MACE-MPA-0 (machine-learned potential) predicts that the (110) surface plane of nickel monosilicide in Pmmn, no. 59 (d_slab = 8.9 Å) (remark: doubtful) has a surface energy γ of 1.2 J/m².
DFT (PBEsol) predicts that the (001) surface of Ru2Si in Pnma (11.1 Å film) has a surface energy γ of 2.7 J/m².
optB88-vdW predicts that the (100) surface plane of Ge1 Sc2 Se2 Te2 in Imm2, no. 44 (d_slab = 8.4 Å) (remark: doubtful: it includes the strain energy of another functional's geometry) has a surface energy γ of 0.4 J/m².
DFT (PBEsol) gives the (11-20) surface of Cd2SeTe in P3m1 (6.7 Å film) a surface energy γ of 0.3 J/m².
MACE-MPA-0 (machine-learned potential) predicts that the (110) surface plane of Pb1 Zn1 in Pm-3m, no. 221 (d_slab = 7.8 Å) has a surface energy γ of 0.3 J/m².
DFT (PBEsol) predicts that the (100) surface of Co2GeSi in P21 (17.9 Å film) has a surface energy γ of 1.8 J/m².
DFT-LDA gives the (001) surface plane of Mo2 W1 in Fmmm, no. 69 (d_slab = 20.0 Å) a surface energy γ of 3.4 J/m².
DFT (PBEsol) gives the (11-20) surface plane of Ga1 Ge2 V1 in P3m1, no. 156 (d_slab = 8.2 Å) a surface energy γ of 0.4 J/m².
PET-MAD-S 1.6 (machine-learned potential) predicts that the (100) surface plane of La1 Pd2 Sb2 in P4/nmm, no. 129 (d_slab = 9.4 Å) has a surface energy γ of 0.8 J/m².
DFT (PBEsol) gives the (11-20) surface plane of S1 Se1 Te2 Zn4 in P3m1, no. 156 (d_slab = 6.1 Å) a surface energy γ of 0.3 J/m².
PW91 predicts that the (11-20) surface plane of Br1 Hg2 P1 in R3m, no. 160 (d_slab = 8.7 Å) (remark: doubtful: it includes the strain energy of another functional's geometry) has a surface energy γ of 0.0 J/m².
DFT (PBEsol) predicts that the (110) surface plane of O1 Pa1 S1 in F-43m, no. 216 (d_slab = 4.2 Å) has a surface energy γ of -0.1 J/m².
DFT (PBEsol) gives the (110) surface plane of bismuth orthotantalate in I4_1/amd, no. 141 (d_slab = 10.5 Å) a surface energy γ of 0.6 J/m².
MACE-MPA-0 (machine-learned potential) gives the (010) surface plane of Co4 Pd1 in Immm, no. 71 (d_slab = 3.5 Å) a surface energy γ of 2.2 J/m².
PET-OMat-S (machine-learned potential) gives the (101) surface of SrBaH4 in P4/mmm (3.5 Å film) a surface energy γ of 0.3 J/m².
PET-MAD-S 1.6 (machine-learned potential) gives the (11-20) surface plane of Au1 In1 Sb2 in R3m, no. 160 (d_slab = 4.5 Å) a surface energy γ of 0.4 J/m².
PW91 predicts that the (010) surface plane of ditantalum pentoxide in Cmmm, no. 65 (d_slab = 6.5 Å) (remark: doubtful: it includes the strain energy of another functional's geometry) has a surface energy γ of 0.7 J/m².
vdW-DF-cx predicts that the (101) surface of MoNi in P4/mmm (6.4 Å film) (remark: doubtful: it includes the strain energy of another functional's geometry) has a surface energy γ of 2.9 J/m².
DFT (PBEsol) gives the (0001) surface plane of diindium trioxide in P3_121, no. 152 (d_slab = 9.8 Å) a surface energy γ of 1.4 J/m².
DFT (PBEsol) predicts that the (010) surface plane of Al1 As2 Ga4 In1 P4 in Cm, no. 8 (d_slab = 17.8 Å) has a surface energy γ of 0.8 J/m².
DFT (PBEsol) predicts that the (010) surface of TiSi in Cmmm (8.4 Å film) (remark: doubtful: it includes the strain energy of another functional's geometry) has a surface energy γ of 1.4 J/m².
DFT (PBEsol) gives the (001) surface plane of Na1 Sb1 in P2_1/c, no. 14 (d_slab = 16.4 Å) a surface energy γ of 0.2 J/m².
PET-OMat-S (machine-learned potential) gives the (11-20) surface plane of Pb3 S2 Se1 in P-3m1, no. 164 (d_slab = 4.2 Å) a surface energy γ of 0.2 J/m².
DFT (PBEsol) gives the (11-20) surface plane of Ge2 Pt3 Si1 Ti3 in P3m1, no. 156 (d_slab = 8.4 Å) (remark: doubtful: it includes the strain energy of another functional's geometry) a surface energy γ of 2.3 J/m².